Simulation summary

Task: estimate the rev-vdW-DF2 result for monoclinic Nb<sub>6</sub>C<sub>5</sub> (space group C2/m) (remark: not checked against measurements).
Answer: formation energy -0.7 eV/atom

Q: What does harmonic transition-state theory on rev-vdW-DF2 give for dissociation of adsorbed CHCHCC into adsorbed CCHCC and an adsorbed H atom on Si-terminated PtSi(011) (axes b < a < c) (remark: this method missed its lab check on barriers)?
A: The log10 of the forward rate constant in s⁻¹ (200 °C) is -4.8, the log10 of the forward rate constant in s⁻¹ (300 °C) is -1.7, the log10 of the forward rate constant in s⁻¹ (400 °C) is 0.5 and the log10 of the backward rate constant in s⁻¹ (300 °C, per site at unit coverages) is 4.2.